Simulation summary

According to r²SCAN with HSE06 band edges, the point defect Co$_{i}$ in wurtzite zinc(II) oxide (remark: a lower state may be missing; a further charge may be stable) has a lowest stable charge of 0.00 e.
At the r²SCAN+rVV10 level, the removal of one surface atom as SF4(g) on F-adsorbed monolayer MoS$_{2}$ at a coverage of 5.7 F nm⁻² (surface unit cell of 1.40 nm²) (remark: not checked against measurements; a rebuilt layer, which a real surface needn't reach; an upper bound; its electronic state is in doubt) shows a removal energy (at the easiest site found, with any ligands taken from the surface) of 1.92 eV.
According to TASK, O vacancy close to the Ge(001)/GeO$_{2}$ interface (distance to interface 2 = 2.5 Å, in a-GeO$_{2}$, Ge coordination number 2) (remark: one site in one model; shallow levels aren't counted) has a stable charge across the gap of Ge of 0.00 e.
At the optB88-vdW//rev-vdW-DF2 level, RhCl2 adsorbed on Rh(111) precovered with 9.9 O per nm² (1.01 nm² cell) (remark: the same calculation in rev-vdW-DF2 missed its lab check on clean surfaces; the layer rearranges into a higher form than its reference, and a lower one may exist; the search may have missed a lower arrangement of the layer) shows a formation energy (against Rh(s), HCl(g) and H2(g)) of 0.36 eV and a change in adsorption energy from the clean surface (positive if weaker) of 1.73 eV.
At the r²SCAN+rVV10 level, a free-standing (100) film of 4 cation layers cut from α-PbO2-type (Pbcn) TiO2 (indexed on a 4.5 × 5.5 × 4.9 Å cell, bare) (remark: this method missed its lab check) shows a change from the bulk in the spacing between cation layers 1 and 2 (counted from the surface, mean of both faces) of -1.4 % and a change from the bulk in the spacing between cation layers 2 and 3 (counted from the surface, mean of both faces) of -0.9 %.
At the transition-state theory on rev-vdW-DF2//r²SCAN+rVV10 level, the reaction [C2H5S]* + Ru(tmm)(CO)3 → [C2H5S]Ru(tmm)(CO)2* + CO (Ru(tmm)(CO)3 = tricarbonyl(trimethylenemethane)ruthenium) at a full inhibitor layer of ethanethiol (bound by EtSH → C2H5S* + ½ H2; 6.3 per nm²) on bare Ru(0001) (1.57 nm² cell, gas at 10 Pa) (remark: not checked against measurements; from a constrained structure, not a true saddle; with estimated vibrations) shows a log10 of the rate constant of the reaction from the adsorbed state in s⁻¹ (250 °C) of -37.6.
At the r²SCAN ΔSCF on r²SCAN+rVV10 geometries level, a surface Hf atom (bonded to 4 O and 2 F, and to Cl of the adsorbate; 0.9 Å below the adsorbate-free surface's top heavy atom) beside reacted SiMe3Cl (split into C3H9Si (on O) and Cl (on Hf)) on F-terminated monoclinic HfO$_{2}$(001) (7.6 bridging F/nm²) (adsorption density 0.95 nm⁻²) (remark: its lab check passed, but had no case like this; one of several forms of this termination; the surface is metastable, as it has a lower form; other products may be lower; less sure for a transition metal in a compound) shows a core-level Hf 4f7/2 binding-energy shift (relative to the substrate's own line) of 0.50 eV, an initial-state part of the Hf 4f7/2 shift (relative to the substrate's own line) of 0.34 eV and a final-state (screening) part of the Hf 4f7/2 shift (relative to the substrate's own line) of 0.16 eV.
At the rev-vdW-DF2 level, CH2CCH adsorbed on Si-terminated hexagonal MoSi2(10-11) shows a shortest bond from adsorbate C to surface Si of 1.87 Å, a shortest bond from adsorbate C to surface Mo of 2.40 Å, a longest C-H bond length within the adsorbate of 1.10 Å and a longest C-C bond length within the adsorbate of 1.49 Å.
According to r²SCAN+rVV10//rev-vdW-DF2, CHOH* → CH* + OH* on Al-terminated Al$_{3}$Ti(110) (remark: not checked against measurements) has a reaction energy (each species adsorbed separately) of -2.03 eV.
According to DFT-r2SCAN, P diffusing interstitially in molybdenum (Mo) (#229) (at the top of the highest barrier on the 3D diffusion pathway, 6 Mo neighboring P) has a Bader charge of P of -0.89 e and a Bader volume of P of 13.3 Å³.
According to DFT-r2SCAN, an O atom (bonded to 3 In; 3.43 Å from the defect) at interstitial H (charge +1; as a hydroxyl; nearest metals Zn at 2.4 Å, In at 2.4 Å, In at 2.7 Å, In at 2.8 Å and In at 3.0 Å) in a-InGaZnO (In:Ga:Zn = 4:2:3) (remark: such values missed their lab check; a learned potential made the glass) has a quadrupole coupling C_Q of ¹⁷O of 4.81 MHz and a field-gradient asymmetry η of 0.33.
According to r²SCAN-D4//ωB97X-D3(BJ), the gas-phase dissociative ionization e⁻ + GaBr3(NHMe2) → GaBr3 + HNMe2⁺ + 2 e⁻ (remark: not checked against measurements) has a thermochemical threshold energy at 0 K of 9.47 eV.
According to r²SCAN+rVV10 + transition-state theory with a kT/h prefactor, a regular Ga-O bond near the interface of amorphous Al2O3 on amorphous InGa3Zn2O8 (1.3 Å into the amorphous Al2O3 from interface 1, total charge 0, reaction: among the atoms of Ga-O + H2, a step that breaks H-H and forms O-H and Al-H) (remark: one path at one site in one model; a more direct path may be much lower; a higher saddle may be missing; not checked against measurements) has a log10 of the zero-point-corrected forward rate per second (at 125 °C) of -6.1, a log10 of the zero-point-corrected forward rate per second (at 400 °C) of 1.9, a log10 of the zero-point-corrected reverse rate per second (at 125 °C) of 5.9 and a log10 of the zero-point-corrected reverse rate per second (at 400 °C) of 9.0.
At the HSE06+D3(BJ)//r²SCAN+rVV10 level, an adsorbed Ru monomer on ML 1T-SnS$_{2}$ (unreacted with the surface) (remark: the same calculation in r2SCAN+rVV10 missed its lab check) shows a binding energy against the free atom (positive if bound) of 4.42 eV.
At the ωB97X-D3(BJ) level, gaseous isoprene (name: 2-methyl-1,3-butadiene) shows a zero-point energy of 3.112 eV.
According to ωB97M-V//ωB97X-D3(BJ), the gas-phase dissociative ionization e⁻ + B(allyl)Cl2 → B(allyl)Cl⁺ + Cl + 2 e⁻ (remark: not checked against measurements) has a thermochemical threshold energy at 0 K of 11.69 eV.
At the HISS level, H_i defect in amorphous In-Ga-Zn oxide, cation ratio In:Ga:Zn = 3:1:1 (model 4 (168 atoms/cell)) (remark: a learned potential made the glass; the activation energy is too high, to judge by measurements; the highest saddle's energy is only estimated) shows a long-range migration barrier from the deepest site (charge +1) of 1.18 eV.
At the DFT-HSE06 level, the point defect Mo$_{Al}$ in wurtzite aluminium nitride (energetically preferred configuration in each charge state) (remark: not checked against measurements) shows a lowest principal value of the elastic dipole (positive if it expands the crystal) (charge -1, Fermi level at the valence band top) of 3.1 eV, a middle principal value of the elastic dipole (positive if it expands the crystal) (charge -1, Fermi level at the valence band top) of 16.7 eV and a highest principal value of the elastic dipole (positive if it expands the crystal) (charge -1, Fermi level at the valence band top) of 18.6 eV.
According to r²SCAN+rVV10, the band of the rock of CH3 bonded to N (the 2nd highest in wavenumber of 4 such; one mode per cell) at the reacting site after the step N-H* + SiMe2(NMe2)2 → N-SiMe2(NMe2)* + HNMe2 on β-Si$_{3}$N$_{4}$(0001) with NH$_{2}$ and NH coverages of 6.0 and 6.0 nm⁻² (1.5 nm² supercell) (remark: not checked against measurements; the product may have lower forms) has an infrared intensity (per cell, field normal to the surface) of 1.6 km/mol.
According to scalar-relativistic PBE0, the ruthenium–tellurium neutral-atom pair in isolation (lowest-energy state found, classical scattering from the repulsive branch, as a function of c.m. collision energy) (remark: not checked against measurements) has a momentum-transfer cross section (at 100 eV) of 5.38 Å², a momentum-transfer cross section (at 300 eV) of 3.49 Å², a momentum-transfer cross section (at 1000 eV) of 1.94 Å² and a momentum-transfer cross section (at 3000 eV) of 1.06 Å².
According to detailed balance with unit sticking on optB88-vdW//rev-vdW-DF2, adsorbed SiBr$_{4}$ on Si-terminated Mo$_{3}$Si(110) (remark: the same calculation in rev-vdW-DF2 missed its lab check on binding energies) has a log10 of the desorption rate constant in s⁻¹ (200 °C) of 9.4, a log10 of the desorption rate constant in s⁻¹ (300 °C) of 10.5 and a log10 of the desorption rate constant in s⁻¹ (400 °C) of 11.3.
At the PBE0-D3(BJ) on r²SCAN+rVV10 geometries level, one N2 molecule in sp²-bonded amorphous phase of BN (remark: not checked against measurements; the glass is a bond-switching model; for the intact gas, which may also react with the glass; may be too low, as a cell with no path isn't counted) shows a barrier to permeation (highest point of the easiest path through the glass, relative to the free gas, median over 3 cells) of 1.67 eV and a barrier to diffusion (highest point of the easiest path through the glass, relative to the lowest site, median over 3 cells) of 1.56 eV.
At the r²SCAN ΔSCF on r²SCAN+rVV10 geometries level, an N atom (bonded to 2 C and Zr, and to In of the surface) of intact adsorbed Zr(NMe2)4 on clean a-InGaZnO$_{4}$ slab (adsorption density 0.86 nm⁻²) (remark: not checked against measurements; one small patch, and a learned potential made the glass; partly dissociated, with a bond stretched by over 18%) shows a core-level N 1s binding-energy shift (relative to N bonded to 2 C and Zr in gaseous Zr(NMe2)4) of 0.97 eV, an initial-state part of the N 1s shift (relative to N bonded to 2 C and Zr in gaseous Zr(NMe2)4) of 2.07 eV and a final-state (screening) part of the N 1s shift (relative to N bonded to 2 C and Zr in gaseous Zr(NMe2)4) of -1.10 eV.
According to binary-encounter-Bethe (BEB) theory on Hartree-Fock orbitals with an ωB97M-V threshold, gaseous RhMeF (name: fluoro(methyl)rhodium) (remark: not checked against measurements; Hartree-Fock's electronic state may differ from DFT's) has a total electron-impact ionization cross section at 10 eV of 0.0553 Å², a total electron-impact ionization cross section at 12 eV of 0.232 Å², a total electron-impact ionization cross section at 15 eV of 1.00 Å², a total electron-impact ionization cross section at 20 eV of 2.93 Å², a total electron-impact ionization cross section at 30 eV of 5.75 Å² and a total electron-impact ionization cross section at 50 eV of 8.27 Å².